Cd2Zn2S3Se in P3m1 / PET-OMat-S (machine-learned potential) / energy of formation -0.68 eV/atom
ScFeBC in P4mm / MACE-MPA-0 (machine-learned potential) / energy of formation -0.28 eV/atom
Al2PAs in R3m / PET-OMat-S+D3(BJ) (machine-learned potential) / energy of formation -0.49 eV/atom
TiCoTe4 in P2/m / SCAN (remark: doubtful: it includes the strain energy of another functional's geometry) / energy of formation -0.40 eV/atom
TlGa2AlP4 in Pm / PBE / energy of formation -0.28 eV/atom
W4N3 in I4/mmm / SevenNet-0 (machine-learned potential) / energy of formation -0.12 eV/atom
Ga2AlAs3 in Cc / PET-OMat-S (machine-learned potential) / energy of formation -0.38 eV/atom
HfN in P63mc / RPBE / energy of formation -1.33 eV/atom; vs measured: HfN (Fm-3m): formation enthalpy = -374 kJ/mol (298 K)
Ga6AlN2As5 in Cm / PET-OMAD-S (machine-learned potential) / energy of formation -0.26 eV/atom
AgBiTeCl2 in Cmcm / rev-vdW-DF2 / energy of formation -0.59 eV/atom
LuAlO3 in R3c / PBE (remark: doubtful: it includes the strain energy of another functional's geometry) / energy of formation -3.30 eV/atom
Lu6ZnSnC2 in P4/mmm / PET-MAD-S 1.6 (machine-learned potential) / energy of formation -0.65 eV/atom
ZnGeN2 in P3m1 / PET-OMat-S+D3(BJ) (machine-learned potential) / energy of formation -0.15 eV/atom
Pt5InAs in P4/mmm / PBE / energy of formation -0.33 eV/atom
CuAlO2 in P4mm / PBE / energy of formation -1.26 eV/atom
ordered Cd0.25Zn0.75O in Cm / rSCAN (remark: doubtful: it includes the strain energy of another functional's geometry) / energy of formation -1.52 eV/atom